Calculated properties

formula & symmetry & case & method & remark & result & observed \\
\hline
FeCo₂Pt(110) surface & Pmmm, #47 & 8.4 Å thick film & EAM (force field) & - & specific surface energy 2.25 J m-2 & - \\
wurtzite CdS & P63mc & (11-20) surface, 12.6 Å film & PBE & - & ionization energy 6.07 eV & CdS (P63mc): ionisation energy 7.21 eV \\
SrHfBi₂Sb₄ & P4/mmm, #123 & - & LDA & - & ΔHf -0.26 eV/atom & - \\
HgSO₄(100) surface & Pmn2₁, #31 & 16.4 Å thick film & PBE & doubtful: it includes the strain energy of another functional's geometry & specific surface energy 0.23 J m-2 & - \\
B2 FeCo & Pm-3m & - & WC & - & magnetic moment per atom 2.22 Bohr magnetons per atom & saturation moment per atom 2.5 μB (ordered CsCl type, 298 K, atomically ordered, approximate value) \\
A15 V₃Co & - & point defect Ni_{Co}, 1 in every 8 substituted & PBEsol & - & substitution energy 0.16 eV & - \\
MoOS(110) surface & F4̄3m, #216 & 9.8 Å thick film & PBE & - & largest local spin magnetic moment μ_spin 1.341 μ_B & - \\
NbWC2 & P4/mmm & (110) surface, 4.4 Å film & PBEsol & - & mean NN distance 2.093 Å; distance between the top and bottom atomic planes of the slab 2.194 Å; shortest nearest-neighbor distance 2.057 Å & - \\
Pb2HfTiO6 & I4/m & - & PBE & doubtful & me* 0.92 mₑ & - \\
Hf2ZrS4Te2 & C2/m & sheet, 1 layer & PBE+D3(BJ) & - & ionization energy 5.47 eV & - \\
Bi₂Te₂Se & R3̄m, #166 & - & PBE+D3(BJ) & - & mean atomic volume 31.5 A^3/atom & - \\
AsI₃ & P3̄1m, #162 & ultrathin sheet, 4-layer-thick film & r²SCAN & - & ionization energy 6.29 eV & - \\